First-principles data

[ωB97M-V/C-PCM//B3LYP-D4] H3O⁺-assisted hydrolysis of Si(OH)3–OSi(OH)3 (a cluster mimicking SiO2) at the Si–O bond in water, 1 further explicit water, etchant at 1 mol/L, associative path (remark: this method missed its lab check; with so few waters the separated reactants lie too high, so the etchant seems too reactive): Gibbs energy barrier at 25 °C (largest rise from the reactants or any minimum reached first) = 73.3 kJ/mol, log10 of the Eyring rate per bond in s⁻¹ (25 °C, 1 mol/L of etchant) = 0.0
[r²SCAN+rVV10] otherwise clean, siloxane-terminated (0001) surface of α-quartz SiO2 at an adsorbed HBr coverage of 3.5 nm⁻², surface unit cell of 1.44 nm² (remark: a rebuilt layer, which a real surface needn't reach; from a provisional projection): mean ICOHP of the intact back bonds to Si before the modification (lifted surface O bonded to 1 H of the added atoms) = -9.14 eV, mean ICOHP of the intact back bonds to Si after the modification (lifted surface O bonded to 1 H of the added atoms) = -9.04 eV
[r²SCAN+rVV10] initially clean Ru(0001) after adsorption of 23.8 F atoms per nm², reaction HF(g) → F(surface) + 1/2 H2(g), surface unit cell of 0.76 nm² (remark: this method missed its lab check; a rebuilt layer, which a real surface needn't reach): mean reaction energy (from zero up to this coverage) = 0.09 eV
[LAK on r²SCAN geometries] amorphous InGaZnO4, O atom (bonded to 1 In, 1 Ga and 1 Zn at 1.82 to 2.13 Å), quenched sample no. 4, free of defects (remark: such values missed their lab check; a learned potential made the glass): quadrupole coupling C_Q of ¹⁷O = 4.63 MHz
[r²SCAN+rVV10] two-quintuple-layer α-In2Se3 slab with stacking sequence AcBbA-BcCaB and both tetrahedral sides adjoining the van der Waals gap, biaxially strained by -2%, stacking written from the bottom layer up, anion sites capitalized (remark: not checked against measurements; a layer's own planes slip at some shifts, so it may keep its form only by symmetry): valence band maximum relative to the vacuum above (at 0.22 of the way from Γ to M) = -6.565 eV, share of the valence band maximum on layer 1 from the bottom = 3 %, share of the valence band maximum on layer 2 from the bottom = 97 %, conduction band minimum relative to the vacuum above (at Γ) = -5.609 eV, share of the conduction band minimum on layer 1 from the bottom = 49 %, share of the conduction band minimum on layer 2 from the bottom = 51 %
[ωB97X-D3(BJ)] gaseous S(OH)⁺, triplet, cation of: hydroxosulfur: S-O distance = 1.528 Å
[PBE0-D3(BJ) on r²SCAN+rVV10 geometries] organosilicate glass (SiCOH) with 25% of its bridges as Si-CH2-Si (Si32C16O48H32 model), reaction Si-O + NH3 → Si-NH2 + H-O of one molecule with one Si-O bond, single typical site: bond length 1.62 Å, Si under attack with 4 O neighbors, departing O with 2 Si neighbors and a bond angle of 136° (remark: the same calculation in r2SCAN+rVV10 missed its lab check on reaction energies; the glass is a bond-switching model): reaction energy (from the free gas and the empty glass, negative if favourable) = 1.22 eV
[DFT-HSE06] BN (F-43m), O on N's site next to a vacancy of B, in its lowest form at each charge (remark: not checked against measurements): transition level above the valence band top at a hydrostatic volume change of -1.5% (0/-1) = 2.266 eV, transition level above the valence band top at a hydrostatic volume change of +1.5% (0/-1) = 2.231 eV, transition level above the valence band top at +2% biaxial strain in the (001) plane in the most favourable orientation (0/-1) = 1.977 eV, transition level above the valence band top at -1% strain under uniaxial stress along [110] in the most favourable orientation (0/-1) = 2.186 eV, transition level above the valence band top at +1% strain under uniaxial stress along [110] in the most favourable orientation (0/-1) = 2.186 eV